DFT results

1. ordered Zr0.5Ti2.5N2O3 (#8): PBEsol+U hole mass (harmonic mean over directions) 0.958 m_e
2. CsPbClBr2 (#123): WC hole mass (harmonic mean over directions) 0.121 m_e
3. ordered Cd0.75Zn0.25Te0.5Se0.5 (#35): GLLB-SC hole mass (harmonic mean over directions) 0.228 m_e
4. InSbNP (#156), biaxially strained by -1% in the (0001) plane: PBE+D3(BJ) (remark: doubtful: the gap is so narrow that the bands may be inverted) hole mass (harmonic mean over directions) 0.519 m_e
5. I2O5 (#14), biaxially strained by +3% in the (010) plane: PBEsol hole mass (harmonic mean over directions) 4.128 m_e, energy relative to the unstrained cell 4.259 meV/atom, mean in-plane stress, positive in tension 1.397 GPa
6. tetragonal ZrOS (#129), (110) biaxial strain, ε∥ = -3.6%, ε⊥ = 0: PBEsol (remark: doubtful: the gap is so narrow that the bands may be inverted) hole mass (harmonic mean over directions) 0.448 m_e
7. monoclinic GaAlO3, biaxially strained by -1% in the (001) plane: AM05 hole mass (harmonic mean over directions) 3.402 m_e
8. strontium lanthanum tantalum oxide Sr2LaTaO6 (#25), pressurized to 2 GPa: mBJ (remark: doubtful) hole mass (harmonic mean over directions) 3.784 m_e
9. ScPO4 (#82): revPBE+D3(BJ)-ATM (remark: doubtful) hole mass (harmonic mean over directions) 3.799 m_e
10. indium gallium selenide In5GaSe6, 2D slab, ε_biax = -0.75% in plane: r²SCAN (remark: doubtful) hole mass (harmonic mean over directions) 3.654 m_e
11. HgZn2Te3 (P63mc): r²SCAN hole mass (harmonic mean over directions) 0.180 m_e, shear modulus (Hill average) 19.75 GPa, Young's modulus (Hill average) 51.76 GPa, elastic constant C11 71.42 GPa, elastic constant C12 33.84 GPa
12. Sc2LaAlO6 (R3): PBEsol hole mass (harmonic mean over directions) 2.071 m_e
13. ordered Sc0.375In0.25Al0.375N (#8), (010) biaxial strain, ε∥ = +2.25%, ε⊥ = 0: SCAN hole mass (harmonic mean over directions) 0.502 m_e
14. cubic CaSnO3: LDA (remark: doubtful) hole mass (harmonic mean over directions) 0.989 m_e
15. HfGeO4 (#113): r²SCAN hole mass (harmonic mean over directions) 1.882 m_e
16. ordered MgZr0.5Ti0.5O3 (#25): PW91 (remark: doubtful) hole mass (harmonic mean over directions) 1.393 m_e
17. K2SbNbO6 (#25), biaxially strained by -1% in the (100) plane: RPBE hole mass (harmonic mean over directions) 1.226 m_e
18. Hf2SnGeO8 (Cmmm), -0.5% biaxial strain in the (001) plane: SCAN hole mass (harmonic mean over directions) 1.730 m_e
19. ordered Mg0.75Cd0.25O (#221): GLLB-SC (remark: doubtful) hole mass (harmonic mean over directions) 0.778 m_e
20. calcium oxide CaO2 (#139): PBEsol (remark: doubtful) hole mass (harmonic mean over directions) 1.829 m_e
21. ordered AlIn0.5Ga0.5O3 (#146), biaxially strained by -2% in the (0001) plane: PBE (remark: doubtful) hole mass (harmonic mean over directions) 3.663 m_e
22. 3C-SiC: LDA hole mass (harmonic mean over directions) 0.500 m_e; vs experiment: hole mass = 0.45 m_e (3C)
23. Li2GeMoO6 (#148), pressurized to 4 GPa: r²SCAN hole mass (harmonic mean over directions) 1.872 m_e
24. cubic NaTaO3 (#221), pressurized to 16 GPa: LDA+SOC (remark: doubtful) hole mass (harmonic mean over directions) 1.534 m_e